r²SCAN gives an As atom occupying an O lattice site in monoclinic hafnium oxide (O site with Hf coordination number 3 and average bond distance 2.08 Å, supercell moment 0 μB for charge +7, 1 μB for charge +6) (remark: it has rearranged away from the named sites; one charge is never the lowest (negative U); an unsure charge correction; the carrier changes its orbital on the way; such barriers missed their lab check, and real ones can be far lower) an electron capture barrier from Marcus theory (initial charge state +7) of 0.21 eV.
HSE predicts that a vacant C site in 4H-silicon carbide [P63mc, hexagonal] (C(k) site, total magnetization 0 μ_B (q = 0) and 1 μ_B (q = -1)) (remark: one charge is never the lowest (negative U); the carrier changes its orbital on the way; such barriers missed their lab check, and real ones can be far lower) has an electron capture barrier from Marcus theory (initial charge state 0) of 0.02 eV and a hole capture barrier from Marcus theory (initial charge state -1) of 1.88 eV.
r²SCAN predicts that Al on Si's site next to Au on Si's site in diamond cubic Si [Fd-3m] (net spin 1 μB at charge +1 and 2 μB at charge 0) (remark: the spin is unsure; the carrier changes its orbital on the way; depends on the cell's size; such barriers missed their lab check, and real ones can be far lower) has a hole capture barrier from Marcus theory (initial charge state 0) of 0.02 eV.
DD-r2SCAN gives an Al atom occupying a Si lattice site in alpha-quartz silica [P3221, trigonal] (net magnetization 2 μB (q = +1), 1 μB (q = 0)) (remark: the carrier changes its orbital on the way; such barriers missed their lab check, and real ones can be far lower) a hole capture barrier from Marcus theory (initial charge state 0) of 0.01 eV.
DD-r2SCAN predicts that Os on Si's site in beta-Si3N4 [P63/m] (net spin 0 μB at charge 0 and 1 μB at charge -1) (remark: the carrier changes its orbital on the way; such barriers missed their lab check, and real ones can be far lower) has an electron capture barrier from Marcus theory (initial charge state 0) of 1.37 eV.
DD-r2SCAN gives interstitial Mo in GaN (gallium nitride) (net magnetization 2 μB (q = +2), 1 μB (q = +1)) (remark: such barriers missed their lab check, and real ones can be far lower) an electron capture barrier from Marcus theory (initial charge state +2) of 0.03 eV and a hole capture barrier from Marcus theory (initial charge state +1) of 1.42 eV.
DD-r2SCAN predicts that interstitial C in AlN (aluminum nitride) (net magnetization 0 μB (q = +4), 1 μB (q = +3)) (remark: one charge is never the lowest (negative U); the same atoms are lower as another defect; an unsure charge correction; such barriers missed their lab check, and real ones can be far lower) has an electron capture barrier from Marcus theory (initial charge state +4) of 2.23 eV, an E_b,p (classical, CC diagram, q = +3 before capture) of 0.00 eV and a hole capture barrier from Marcus theory (initial charge state +3) of 0.01 eV.